- hexagonal La2O3 (P-3m1, No. 164), nitrogen at an interstitial site: HSE closest nitrogen–oxygen distance, charge state +3 1.25 Å, closest nitrogen–oxygen distance, charge state +2 1.36 Å, closest nitrogen–oxygen distance, charge state +1 1.25 Å, closest nitrogen–oxygen distance, charge state 0 1.34 Å, closest nitrogen–oxygen distance, charge state -1 1.40 Å